First-principles data

Within PBEsol ΔSCF on HSE06 geometries, an O atom (bonded to 2 Si at 1.65 to 1.66 Å with an angle of 160°; 2.8 Å from the defect's centre; 2.4 Å into the amorphous SiO2 from the Si0.5Ge0.5/SiO2 interface at the channel's upper face) at a Si dangling bond (backed by one Ge, one O and one Si) with added OH (charge 0; 0.2 Å into the amorphous SiO2 from the Si0.5Ge0.5/SiO2 interface at the channel's upper face) in a stack of HfO2/SiO2/strained-Si0.5Ge0.5(001) stack (Si in-plane lattice parameter) (remark: atoms' shifts narrowly missed their lab check; one small model of the interface; the alloy is an ordered stand-in) is found to have an O 1s chemical shift relative to the same atom in the absence of the defect of 0.19 eV, a ΔEB^initial(O 1s) vs. the same atom without the defect of 0.25 eV and an O 1s chemical shift due to final-state effects, relative to the same atom in the defect-free system of -0.06 eV.
Within HSE06 ΔSCF, an O atom (bonded to 1 H at 0.99 Å, 1 Zn at 1.99 Å and 1 In at 2.02 Å; bonded to the added H; 2.1 Å into the amorphous InGaZnO4 from the interface) at Si on Ga's site with added H (charge +2; 2.6 Å into the amorphous InGaZnO4 from the interface) in a stack of amorphous HfO2 on amorphous InGaZnO4 (remark: atoms' shifts narrowly missed their lab check; one small model of the interface; includes a wider rearrangement of the stack) is found to have an O 1s chemical shift relative to the same atom in the absence of the defect of 1.67 eV.
An O atom (bonded to 2 Si at 1.63 to 1.64 Å with an angle of 134°; 4.0 Å from the defect's centre; 2.6 Å into the amorphous SiO2 from the interface) at an O vacancy (charge 0; 5.6 Å into the amorphous SiO2 from the interface) in a stack of SiO2-capped Si0.5Ge0.5(001) pseudomorphically strained to silicon was studied in HSE06 ΔSCF (remark: atoms' shifts narrowly missed their lab check; one small model of the interface; the alloy is an ordered stand-in), where its O 1s core-electron binding energy shift (ΔCEBE), zeroed at the interior average of the amorphous SiO2 film without the defect equals -0.05 eV.
Within HSE06 ΔSCF on r2SCAN geometries, an O atom (of a hydroxyl; neighbours In at 2.23 Å (which has 5 O), In at 2.25 Å (5 O), In at 2.29 Å (6 O); H at 0.993 Å; 0.99 Å from the defect) at interstitial H (charge +1; as a hydroxyl; nearest metals Zn at 2.3 Å, In at 2.6 Å, In at 2.7 Å, In at 2.8 Å and In at 3.0 Å) in amorphous indium zinc oxide with an atomic In:Zn ratio of 2:1 (remark: a learned potential made the glass; without the cell's charged background, about 0.2 eV higher per unit of positive charge) is found to have an oxygen 1s core-level binding energy minus its mean value in the film without defects of 1.35 eV.
Within HSE06 ΔSCF on r2SCAN geometries, the O atom (of those within 4 Å) whose 1s level changes most at an O vacancy (charge +2) in amorphous InGaZnO4 generated with a cooling rate of 3 K/ps (remark: not checked against measurements; a learned potential made the glass; without the cell's charged background, about 0.2 eV higher per unit of positive charge; some sites aren't minima in HSE06; some sites include a lasting rearrangement of the glass) is found to have an O 1s XPS binding-energy shift from the element's average in the defect-free film (mean over the 4 sites with a bonding environment of 1 In, 1 Ga and 1 Zn) of 0.10 eV and an O 1s XPS binding-energy shift from the element's average in the defect-free film (mean over the 4 sites with a bonding environment of 1 In, 1 Ga and 2 Zn) of 0.33 eV.
An O atom (bonded to 2 O) of intact adsorbed O3 on fluorinated (-111) surface of monoclinic HfO2 with 18.3 F atoms per nm² (at a coverage of 0.76/nm²) was studied in PBEsol ΔSCF on r2SCAN+rVV10 geometries (remark: not checked against measurements; the surface is metastable, as it has a lower form; less sure, as electrons probably drifted into a level that the hole pulls down; functionals disagree widely), where its O 1s chemical shift relative to O with 2 O neighbors in gas-phase O3 equals -2.27 eV.
An O atom (neighbours Ga at 1.91 Å (which has 4 O), Zn at 2.01 Å (3 O), Zn at 2.01 Å (4 O), Zn at 2.01 Å (4 O); 2.94 Å from the defect) at an O vacancy holding one H (charge +1; as H on metal; the missing O was bonded to 1 Ga and 3 Zn; nearest metals Zn at 1.7 Å, Zn at 2.3 Å, Zn at 2.5 Å, Zn at 2.6 Å and Ga at 3.3 Å) in amorphous gallium zinc oxide with an atomic Ga:Zn ratio of 1:2 was studied in HSE06 ΔSCF on r2SCAN geometries (remark: not checked against measurements; a learned potential made the glass; includes a lasting rearrangement of the glass; without the cell's charged background, about 0.2 eV higher per unit of positive charge), where its oxygen 1s core-level binding energy minus its mean value in the film without defects equals 0.19 eV.
Within HSE06 ΔSCF on r2SCAN geometries, an O atom (of a hydroxyl; neighbours Ga at 1.87 Å (which has 4 O), Ga at 1.98 Å (5 O); H at 0.967 Å; 0.97 Å from the defect) at interstitial H (charge +1; as a hydroxyl; nearest metals Ga at 2.4 Å, Ga at 2.4 Å, Ga at 2.8 Å, Ga at 3.0 Å and Ga at 3.3 Å) in amorphous Ga2O3 (remark: a learned potential made the glass; without the cell's charged background, about 0.2 eV higher per unit of positive charge) is found to have an oxygen 1s core-level binding energy minus its mean value in the film without defects of 1.76 eV.
An O atom (bonded to 3 Hf at 2.00 to 2.17 Å; 3.5 Å from the defect's centre; 2.9 Å into the amorphous HfO2 from the interface) at an O vacancy with added H (charge +3; 0.5 Å into the amorphous HfO2 from the interface) in a stack of HfO2 on Si(001) was studied in r2SCAN ΔSCF on HSE06 geometries (remark: atoms' shifts narrowly missed their lab check; one small model of the interface; includes a wider rearrangement of the stack; atoms move off their sites; the passivant doesn't stay bonded at the defect), where its O 1s core-electron binding energy shift (ΔCEBE), zeroed at the interior average of the amorphous HfO2 film without the defect equals 0.39 eV.
Within HSE06 ΔSCF, an O atom (bonded to 3 Zr at 2.01 to 2.17 Å; 2.4 Å from the defect's centre; 1.5 Å into the amorphous ZrO2 from the interface) at an O vacancy (charge -1; spin moment 1 μB; 0.1 Å into the amorphous Al2O3 from the interface) in a stack of amorphous ZrO2/amorphous Al2O3 heterostructure (remark: atoms' shifts narrowly missed their lab check; one small model of the interface; the mean of any spin-split line) is found to have an O 1s chemical shift relative to the same atom in the absence of the defect of -0.06 eV.
An O atom (bonded to 2 Si at 1.61 to 1.69 Å with an angle of 116°; 3.0 Å from the defect's centre; 0.4 Å into the amorphous SiO2 from the interface) at a Ge dangling bond (backed by two Si and one Ge) (charge -1; 1.0 Å into the Si0.75Ge0.25 from the interface) in a stack of SiO2/Si0.75Ge0.25(001) stack (unstrained substrate) was studied in HSE06 ΔSCF (remark: atoms' shifts narrowly missed their lab check; one small model of the interface; the alloy is an ordered stand-in), where its O 1s core-electron binding energy shift (ΔCEBE), zeroed at the interior average of the amorphous SiO2 film without the defect equals -1.98 eV.
Within r2SCAN ΔSCF, the F-Na pair (FO–NaSn) in alpha-tin monoxide (charge 0, atom: O with 3 Sn at 2.14 to 2.16 Å and 1 Na at 2.27 Å, 2.3 Å from the defect) (remark: such values missed their lab check) is found to have an O 1s binding energy shift with respect to the pristine bulk of -0.32 eV, an O 1s BE shift due to initial-state effects, relative to the perfect lattice of -0.49 eV and a ΔEB(O 1s) due to final-state effects (vs. the pristine host) of 0.17 eV.
Within HSE06 ΔSCF on r2SCAN geometries, an O atom (of a hydroxyl; neighbours Ga at 1.87 Å (which has 5 O), Ga at 1.98 Å (5 O); H at 0.980 Å; 0.98 Å from the defect) at interstitial H (charge +1; as a hydroxyl; nearest metals Ga at 2.4 Å, Zn at 2.5 Å, Ga at 2.6 Å, Ga at 3.0 Å and Ga at 3.1 Å) in amorphous gallium zinc oxide with an atomic Ga:Zn ratio of 2:1 (remark: a learned potential made the glass; without the cell's charged background, about 0.2 eV higher per unit of positive charge) is found to have an oxygen 1s core-level binding energy minus its mean value in the film without defects of 1.40 eV.
Within r2SCAN ΔSCF, an O atom (neighbours Ga at 1.89 Å (which has 4 O), Zn at 2.02 Å (4 O), In at 2.24 Å (6 O), In at 2.35 Å (5 O); 3.54 Å from the defect) at an O vacancy with one H 3.7 Å away (charge +1; as H on metal; the missing O was bonded to 3 In and 1 Zn; the metals nearest to the vacant site are Zn at 1.6 Å, In at 2.1 Å, In at 2.6 Å, Zn at 3.0 Å and In at 3.0 Å) in In-Ga-Zn oxide (amorphous, 5:1:3 metal atomic ratio) (remark: not checked against measurements; a learned potential made the glass; without the cell's charged background, about 0.2 eV higher per unit of positive charge) is found to have an oxygen 1s core-level binding energy minus its mean value in the film without defects of 0.09 eV.
An O atom (bonded to H and C, and to In of the surface) of intact adsorbed iPrOH on bare InP(110) (coverage 0.68 per nm²) was studied in HSE06 ΔSCF on r2SCAN+rVV10 geometries (remark: not checked against measurements), where its O 1s core-level shift (CLS) vs. O bonded to H and C in gas-phase iPrOH equals -0.67 eV.
Within r2SCAN ΔSCF, an O atom (neighbours Ga at 1.83 Å (which has 4 O), Ga at 2.01 Å (6 O), In at 2.11 Å (5 O)) in amorphous indium gallium oxide with an atomic In:Ga ratio of 1:1 (non-defective cell, melt-quench realization 5) (remark: not checked against measurements; a learned potential made the glass) is found to have an oxygen 1s core-level binding energy minus its mean value in the film without defects of -0.19 eV.
An O atom (in C12H9Co2O6; bonded to C; one of 3 alike) of reacted dicobalt hexacarbonyl tert-butylacetylene (split into C12H9Co2O6 (on N and Si) and H (on N)) on bare (0001)-oriented β-Si3N4 surface (at a coverage of 0.67/nm²) was studied in PBEsol ΔSCF on r2SCAN+rVV10 geometries (remark: not checked against measurements; the surface is metastable, as it has a lower form; other products may be lower; less sure, as electrons probably drifted into a level that the hole pulls down), where its core-level O 1s binding-energy shift (relative to O bonded to C in gaseous CCTBA) equals -1.09 eV.
An O atom (bonded to 2 Al at 1.82 to 1.84 Å and 1 Ga at 1.91 Å; 3.7 Å from the defect's centre; 0.9 Å into the amorphous Al2O3 from the interface at the Ga face (0001) of Al0.25Ga0.75N) at interstitial H (charge +1; 0.7 Å into the amorphous Al2O3 from the interface at the Ga face (0001) of Al0.25Ga0.75N) in a stack of Al2O3 layer on the (0001) surface of Al0.25Ga0.75N was studied in PBEsol ΔSCF on HSE06 geometries (remark: atoms' shifts narrowly missed their lab check; one small model of the interface; the glass has partly ordered; a bond of the stack has broken), where its O 1s core-electron binding energy shift (ΔCEBE), zeroed at the interior average of the amorphous Al2O3 film without the defect equals 0.42 eV, its ΔE_init(O 1s) relative to the mean binding energy inside defect-free a-Al2O3 equals 0.84 eV and its O 1s CLS, screening part (ref. mean line inside defect-free a-Al2O3) equals -0.42 eV.
Within r2SCAN ΔSCF, an O atom (neighbours In at 2.05 Å (which has 5 O), In at 2.08 Å (6 O), In at 2.13 Å (6 O)) in In-Ga-Zn oxide (amorphous, 2:3:1 metal atomic ratio) (non-defective cell, melt-quench realization 5) (remark: not checked against measurements; a learned potential made the glass) is found to have an oxygen 1s core-level binding energy minus its mean value in the film without defects of -0.82 eV.
Within PBEsol ΔSCF on r2SCAN+rVV10 geometries, an O atom (bonded to N, and to Al of the surface) of intact adsorbed N2O on bare Al(111) (coverage 0.91 per nm²) (remark: not checked against measurements; at best metastable, as a reacted form is lower) is found to have an O 1s binding energy shift relative to O bonded to N in gas-phase N2O (work function of the adsorbate-free surface added) of -6.42 eV.
An O atom (bonded to 1 H at 0.97 Å and 2 In at 2.08 to 2.19 Å; bonded to the added H; 3.2 Å into the amorphous In2O3 from the interface) at an In vacancy with added 3 H (charge +2; 3.5 Å into the amorphous In2O3 from the interface) in a stack of amorphous HfO2/amorphous In2O3 heterostructure was studied in HSE06 ΔSCF (remark: atoms' shifts narrowly missed their lab check; one small model of the interface; includes a wider rearrangement of the stack), where its O 1s chemical shift relative to the same atom in the absence of the defect equals 2.01 eV.
Within r2SCAN ΔSCF, an O atom (neighbours Ga at 1.88 Å (which has 4 O), Ga at 1.95 Å (5 O), In at 2.18 Å (6 O), Zn at 2.22 Å (5 O); 3.56 Å from the defect) at interstitial H (charge -1; as H on metal; nearest metals Ga at 1.6 Å, Zn at 1.8 Å, Ga at 2.9 Å, Ga at 3.2 Å and In at 3.4 Å) in In-Ga-Zn oxide (amorphous, 3:2:1 metal atomic ratio) (remark: not checked against measurements; a learned potential made the glass; usually not the lowest form at this charge; without the cell's charged background, about 0.2 eV higher per unit of positive charge) is found to have an oxygen 1s core-level binding energy minus its mean value in the film without defects of 0.25 eV.
An O atom (bonded to 3 Si at 1.74 to 1.96 Å; 4.2 Å from the defect's centre; 1.8 Å into the amorphous SiO2 from the interface) at an O vacancy (charge +2; 5.1 Å into the amorphous SiO2 from the interface) in a stack of SiO2 film on Si3N4 was studied in r2SCAN ΔSCF on HSE06 geometries (remark: atoms' shifts narrowly missed their lab check; one small model of the interface), where its O 1s core-electron binding energy shift (ΔCEBE), zeroed at the interior average of the amorphous SiO2 film without the defect equals 2.73 eV.
Within PBEsol ΔSCF on r2SCAN geometries, Ge on Al's site next to Mg on Al's site in alpha-Al2O3 [R-3c] (charge 0, atom: O with 2 Al at 1.84 to 1.88 Å, 1 Ge at 1.92 Å and 1 Mg at 2.13 Å, 1.9 Å from the defect) (remark: such values missed their lab check) is found to have an O 1s binding energy shift with respect to the pristine bulk of 0.00 eV.
An O atom (bonded to 2 Zr at 1.96 to 2.11 Å with an angle of 120°; 1.4 Å from the defect's centre; 4.3 Å into the amorphous ZrO2 from the electrode's outer plane) at an O vacancy (4.1 Å into the amorphous ZrO2 from the electrode's outer plane) in a stack of amorphous ZrO2 between TiN(001) electrodes with 5.2 more O per nm² was studied in LAK ΔSCF on r2SCAN geometries (remark: atoms' shifts narrowly missed their lab check; one small model of the interface; includes a wider rearrangement of the stack; atoms move off their sites; a lower structure may be missing), where its O 1s chemical shift relative to the same atom in the absence of the defect equals 0.48 eV.
An O atom (bonded to 3 Si at 1.79 to 1.85 Å; 4.3 Å from the defect's centre; 4.5 Å into the amorphous SiO2 from the interface) at an O vacancy (charge +2; 5.5 Å into the amorphous SiO2 from the interface) in a stack of SiO2 layer on the (1-100) surface of GaN was studied in PBEsol ΔSCF on HSE06 geometries (remark: atoms' shifts narrowly missed their lab check; one small model of the interface), where its O 1s core-electron binding energy shift (ΔCEBE), zeroed at the interior average of the amorphous SiO2 film without the defect equals 2.96 eV, its ΔE_init(O 1s) relative to the mean binding energy inside defect-free a-SiO2 equals 3.64 eV and its O 1s CLS, screening part (ref. mean line inside defect-free a-SiO2) equals -0.68 eV.
An O atom (bonded to 1 Se at 1.72 Å and 1 Hf at 2.12 Å with an angle of 155°; 0.0 Å from the defect's centre; 0.3 Å into the amorphous HfO2 from the interface) at an O dangling bond (backed by one Hf) (charge +1; 0.3 Å into the amorphous HfO2 from the interface) in a stack of amorphous HfO2 on monolayer WSe2 was studied in HSE06 ΔSCF on HSE06+D3(BJ) geometries (remark: atoms' shifts narrowly missed their lab check; one small model of the interface; includes a wider rearrangement of the stack; atoms move off their sites), where its O 1s core-electron binding energy shift (ΔCEBE), zeroed at the interior average of the amorphous HfO2 film without the defect equals 0.39 eV.
Within HSE06 ΔSCF on r2SCAN+rVV10 geometries, a surface O atom (bonded to H and 2 La, and to In of the adsorbate; donating an H bond to O; 0.2 Å above the adsorbate-free surface's top heavy atom) beside the adsorbed product of the step O-H* + InMe3 → O-InMe2* + CH4 on hydroxylated h-La2O3(0001) with 10.0 OH nm⁻² (at a coverage of 0.83/nm²) (remark: its lab check passed, but had no case like this; one of several forms of this termination; the surface is metastable, as it has a lower form; the substrate's O line converged slowly; the product may have lower forms; a little less sure, as it converged slowly) is found to have a ΔBE(O 1s) vs. the substrate peak of 2.38 eV.
A hydroxyl's O at interstitial H (charge -1; with two electrons trapped on metals) in amorphous In-Ga-Zn oxide (In:Ga:Zn = 4:1:1) was studied in r2SCAN ΔSCF (remark: a learned potential made the glass; without the cell's charged background, about 0.2 eV higher per unit of positive charge; some sites may ionize in a larger cell; some sites aren't minima in HSE06; most sites include a lasting rearrangement of the glass; most sites are probably less stable than at charge +1), where its mean shift in O 1s core-electron binding energy (ΔCEBE) across 30 sites, measured from the oxygen average in the defect-free film equals 1.22 eV, its ΔBE(O 1s) relative to the O mean in the defect-free film (min of 30 sites) equals 0.43 eV, its O 1s core-level binding energy shift relative to the O average in the defect-free film (maximum over 30 sites) equals 2.72 eV, its O 1s BE shift vs. the defect-free film's O mean (average of the 7 sites with 2 In as bonded neighbors) equals 0.94 eV, its relative O 1s binding energy (O mean in the defect-free film set to zero), mean across the 7 sites with 2 In + 1 Zn coordination equals 1.20 eV and its O 1s BE shift vs. the defect-free film's O mean (average of the 7 sites with 3 In as bonded neighbors) equals 1.28 eV.
An O atom (neighbours Ga at 1.81 Å (which has 4 O), Ga at 1.82 Å (4 O), Zn at 2.03 Å (5 O)) in amorphous In-Ga-Zn oxide (In:Ga:Zn = 1:4:1) (defect-free, quenched sample 3) was studied in HSE06 ΔSCF on r2SCAN geometries (remark: not checked against measurements; a learned potential made the glass), where its oxygen 1s core-level binding energy minus its mean value in the film without defects equals 0.18 eV.
An O atom (bonded to 2 Si at 1.60 to 1.67 Å with an angle of 156°; 3.5 Å from the defect's centre; 0.4 Å into the amorphous SiO2 from the interface) at a Si dangling bond (backed by three Si) (charge -1; 0.5 Å into the Si from the interface) in a stack of SiO2/Si(001) interface was studied in r2SCAN ΔSCF on HSE06 geometries (remark: atoms' shifts narrowly missed their lab check; one small model of the interface), where its O 1s core-electron binding energy shift (ΔCEBE), zeroed at the interior average of the amorphous SiO2 film without the defect equals -1.61 eV.
Within r2SCAN ΔSCF, an O atom (neighbours Zn at 1.96 Å (which has 4 O), In at 2.09 Å (4 O), In at 2.12 Å (4 O), Zn at 2.45 Å (4 O); 2.56 Å from the defect) at an O vacancy holding one H (charge +1; as H on metal; the missing O was bonded to 1 In, 1 Ga and 2 Zn; nearest metals Ga at 1.8 Å, Zn at 2.0 Å, In at 2.5 Å, Zn at 2.6 Å and Ga at 3.2 Å) in In-Ga-Zn oxide (amorphous, 1:1:4 metal atomic ratio) (remark: not checked against measurements; a learned potential made the glass; without the cell's charged background, about 0.2 eV higher per unit of positive charge) is found to have an oxygen 1s core-level binding energy minus its mean value in the film without defects of 0.91 eV.